Calculated properties

compound  space group  system  theory  remark  result
α-Al2O3  -  point defect P_{Al}, lowest-energy configuration for each charge state  HSE06  the supercell may bias an open shell's anisotropy; not checked against measurements  slope of defect formation energy vs. (001) biaxial tensile strain, charge state -1, Fermi level at VBM -386 meV/%; strain coefficient of the formation energy for uniaxial stress along [100], tension positive, charge state q = -1, E_F = VBM -135 meV/%
β-Ga2O3  -  point defect Ti_{Ga}, lowest-energy configuration for each charge state  r²SCAN  the supercell may bias an open shell's anisotropy; not checked against measurements  slope of the defect formation energy versus biaxial strain in the (001) plane (tensile positive) for charge state 0 -68 meV/%; strain derivative of the defect formation energy under uniaxial tension along [100], charge state 0 -5 meV/%
MgO (magnesium oxide)  -  point defect Fe_{Mg}, lowest-energy configuration for each charge state  DD-r²SCAN  the supercell may bias an open shell's anisotropy; not checked against measurements  slope of defect formation energy vs. (001) biaxial tensile strain, charge state -1, Fermi level at VBM -80 meV/%; strain coefficient of the formation energy for uniaxial stress along [110], tension positive, charge state q = -1, E_F = VBM -37 meV/%
monoclinic HfO2  P21/c  vacancy of Hf next to a vacancy of O, in its lowest form at each charge  HSE06  the supercell may bias an open shell's anisotropy; not checked against measurements  slope of defect formation energy vs. (001) biaxial tensile strain, charge state -3, Fermi level at VBM -161 meV/%; strain coefficient of the formation energy for uniaxial stress along [100], tension positive, charge state q = -3, E_F = VBM -155 meV/%
cuprite Cu2O  -  point defect Mg_{Cu}, lowest-energy configuration for each charge state  r²SCAN  the supercell may bias an open shell's anisotropy; not checked against measurements  biaxial strain coefficient of the defect formation energy ((001) plane, tensile positive), lowest value over all orientations, charge state 0 6 meV/%; upper bound over defect orientations of the formation energy change per unit tensile biaxial strain in the (001) plane, defect charge 0 55 meV/%; lowest slope of formation energy vs. tensile strain among defect orientations, uniaxial stress along [110], charge 0 -8 meV/%; strain derivative of the defect formation energy for uniaxial stress along [110] (tensile strain positive), charge state 0, maximum over defect orientations 15 meV/%
alpha-quartz SiO2  -  point defect Nb_{Si}, lowest-energy configuration for each charge state  r²SCAN  the supercell may bias an open shell's anisotropy; not checked against measurements  slope of defect formation energy vs. (001) biaxial tensile strain, charge state -1, Fermi level at VBM -84 meV/%; lowest slope of formation energy vs. tensile strain among defect orientations, uniaxial stress along [100], charge -1, Fermi level at the valence band maximum -51 meV/%; maximum strain derivative of the defect formation energy over orientations, uniaxial tension along [100], charge state -1, Fermi level at the VBM -3 meV/%
β-Si3N4  -  point defect Ir_{Si}, lowest-energy configuration for each charge state  DD-r²SCAN  the supercell may bias an open shell's anisotropy; not checked against measurements  slope of the defect formation energy versus biaxial strain in the (001) plane (tensile positive) for charge state 0 -160 meV/%; lowest slope of formation energy vs. tensile strain among defect orientations, uniaxial stress along [100], charge 0 -187 meV/%; strain derivative of the defect formation energy for uniaxial stress along [100] (tensile strain positive), charge state 0, maximum over defect orientations 41 meV/%
HfZrO4 (hafnium zirconium oxide)  Pc  point defect N_{i}, ordered alloy, ground-state structure in each charge state  r²SCAN  the supercell may bias an open shell's anisotropy; not checked against measurements  slope of the defect formation energy versus biaxial strain in the (001) plane (tensile positive) for charge state 0 -61 meV/%; strain derivative of the defect formation energy under uniaxial tension along [100], charge state 0 -29 meV/%
bixbyite In2O3  -  point defect Br_{O}, lowest-energy configuration for each charge state  r²SCAN  the supercell may bias an open shell's anisotropy; not checked against measurements  lower bound over defect orientations of the formation energy change per unit tensile biaxial strain in the (001) plane, charge +2, Fermi level at VBM -237 meV/%; maximum dE_f/dε over defect orientations for biaxial tensile strain in the (001) plane, q = +2, E_F at the VBM -95 meV/%; lowest slope of formation energy vs. tensile strain among defect orientations, uniaxial stress along [110], charge +2, Fermi level at the valence band maximum -124 meV/%; maximum strain derivative of the defect formation energy over orientations, uniaxial tension along [110], charge state +2, Fermi level at the VBM -28 meV/%
sinoite (Si2N2O)  -  Vac_{Si}–O_{N} pair, lowest-energy configuration for each charge state  HSE06  the supercell may bias an open shell's anisotropy; not checked against measurements  slope of the defect formation energy versus biaxial strain in the (001) plane (tensile positive) for charge state 0 73 meV/%; strain derivative of the defect formation energy under uniaxial tension along [100], charge state 0 41 meV/%
InGaZnO4 (indium gallium zinc oxide)  P2/m  point defect Ag_{Ga}, ordered cation arrangement, most stable geometry at each charge q  HSE06  the supercell may bias an open shell's anisotropy; not checked against measurements  slope of defect formation energy vs. (001) biaxial tensile strain, charge state +1, Fermi level at VBM -57 meV/%; strain coefficient of the formation energy for uniaxial stress along [100], tension positive, charge state q = +1, E_F = VBM 15 meV/%
monoclinic ZrO2  -  point defect Au_{Zr}, lowest-energy configuration for each charge state  DD-r²SCAN  the supercell may bias an open shell's anisotropy; not checked against measurements  slope of defect formation energy vs. (001) biaxial tensile strain, charge state +2, Fermi level at VBM 98 meV/%; strain coefficient of the formation energy for uniaxial stress along [100], tension positive, charge state q = +2, E_F = VBM 73 meV/%
hexagonal La2O3  P-3m1  F on O's site next to a vacancy of La, in its lowest form at each charge  HSE06  the supercell may bias an open shell's anisotropy; not checked against measurements  slope of defect formation energy vs. (001) biaxial tensile strain, charge state -3, Fermi level at VBM -156 meV/%; lowest slope of formation energy vs. tensile strain among defect orientations, uniaxial stress along [100], charge -3, Fermi level at the valence band maximum -28 meV/%; maximum strain derivative of the defect formation energy over orientations, uniaxial tension along [100], charge state -3, Fermi level at the VBM -23 meV/%
zircon-type ZrSiO4  -  point defect Vac_{Zr}, lowest-energy configuration for each charge state  HSE06  a doubtful state; not checked against measurements  slope of defect formation energy vs. (001) biaxial tensile strain, charge state -4, Fermi level at VBM -188 meV/%; strain coefficient of the formation energy for uniaxial stress along [100], tension positive, charge state q = -4, E_F = VBM -90 meV/%
anatase TiO2  -  point defect Co_{Ti}, lowest-energy configuration for each charge state  HSE06  the supercell may bias an open shell's anisotropy; not checked against measurements  slope of defect formation energy vs. (001) biaxial tensile strain, charge state -1, Fermi level at VBM -55 meV/%; lowest slope of formation energy vs. tensile strain among defect orientations, uniaxial stress along [100], charge -1, Fermi level at the valence band maximum -37 meV/%; maximum strain derivative of the defect formation energy over orientations, uniaxial tension along [100], charge state -1, Fermi level at the VBM -6 meV/%
α-quartz GeO2  P3121  F on O's site next to a vacancy of Ge, in its lowest form at each charge  HSE06  the supercell may bias an open shell's anisotropy; not checked against measurements  slope of the defect formation energy versus biaxial strain in the (001) plane (tensile positive) for charge state 0 79 meV/%; lowest slope of formation energy vs. tensile strain among defect orientations, uniaxial stress along [100], charge 0 -19 meV/%; strain derivative of the defect formation energy for uniaxial stress along [100] (tensile strain positive), charge state 0, maximum over defect orientations 124 meV/%